First-principles data

Crystal, Case, Theory, Total copper spin population [electrons], Total hafnium spin population [electrons], Total oxygen spin population [electrons], Total yttrium spin population [electrons]
monoclinic hafnia, "Cu–Y complex (Cu_i–Y_Hf), spin-1/2 center with charge +1 and roughly C1 symmetry", r2SCAN on HSE06 geometries, 0.56, -0.01, 0.45, 0.00